Ti3Co3GeSi2 (space group P-6) by r²SCAN => E_form -0.69 eV per atom
1T-NbTe2 (space group P-3m1) by OFR2 (remark: doubtful: it includes the strain energy of another functional's geometry) => E_form -0.48 eV per atom
Hg2PbS3 (space group P-3m1) by LDA (remark: doubtful: it includes the strain energy of another functional's geometry) => E_form -0.29 eV per atom
C9H11NO3 (space group P1) by r2SCAN+rVV10 => E_form -0.32 eV per atom
Zr2Cu2GeSiSb2 (space group P-4m2) by HSE06 => E_form -0.52 eV per atom
La4RhLi3 (space group Pmm2) by PBEsol => E_form -0.05 eV per atom
Na4SrTe2F2 (space group P4/mmm) by rev-vdW-DF2 => E_form -1.67 eV per atom
Ti3NbCo2 (space group P4/mmm) by PBEsol => E_form -0.27 eV per atom
La3AsOS2 (space group C2/m) by r²SCAN => E_form -2.54 eV per atom
K2CdSn (space group Cmcm) by r²SCAN => E_form -0.29 eV per atom
Mg3Nb2O8 (space group C2/m) by r2SCAN-L (remark: doubtful: it includes the strain energy of another functional's geometry) => E_form -2.90 eV per atom
TiPt2S2Se4 (space group P3m1) by vdW-DF (remark: doubtful: it includes the strain energy of another functional's geometry) => E_form -0.60 eV per atom
Ti3Cr2 (space group R-3m) by RPA@r2SCAN => E_form 0.00 eV per atom
La3Mg4Lu (space group P4/mmm) by HSE06 => E_form -0.13 eV per atom
Tl2TeCl4Br2 (space group I4/mmm) by OFR2 => E_form -0.87 eV per atom
Ni3Au2Ga2 (space group R-3m) by HSE06 => E_form -0.21 eV per atom
GdCuO3 (space group R-3c) by HSE06 (remark: doubtful: it includes the strain energy of another functional's geometry) => E_form -1.82 eV per atom
LuPd5Al4 (space group P4/mmm) by r2SCAN+SOC => E_form -0.89 eV per atom
ZrTi3Pd4In2Sb2 (space group C2) by PBEsol => E_form -0.60 eV per atom
Pt6In8Si (space group R-3) by r2SCAN+rVV10 => E_form -0.57 eV per atom
YCu2BiO2Se2 (space group Cmm2), chemically ordered, Cmm2 by SevenNet-0 (machine-learned potential) => E_form -1.32 eV per atom
NbMoIr2Co4 (space group Cmmm) by BEEF-vdW (remark: doubtful: it includes the strain energy of another functional's geometry) => E_form -0.17 eV per atom
Ga3BP4 (space group I-42m), chemically ordered, Fmm2 by r²SCAN => E_form -0.40 eV per atom
In2AlSb2As (space group Cm) by PBEsol => E_form -0.14 eV per atom
Hf2AuAs4 (space group P-4m2) by r²SCAN => E_form -0.65 eV per atom
Bi3SbS2Te4 (space group R3m) by rev-vdW-DF2 => E_form -0.27 eV per atom
Hf4InSn (space group Cmmm) by PBEsol => E_form -0.27 eV per atom
Ta2NiAs (space group P2_1/m) by r²SCAN => E_form -0.45 eV per atom
Pb2MgZnS4 (space group Pm) by r²SCAN => E_form -0.91 eV per atom
SnGe4Si (space group P3m1) by WC (remark: doubtful: it includes the strain energy of another functional's geometry) => E_form 0.06 eV per atom
Sc2InSe4Cl (space group C2/m) by PET-OMat-S (machine-learned potential) => E_form -1.27 eV per atom
Mg3La3IrPd2 (space group P-62m) by r²SCAN => E_form -0.65 eV per atom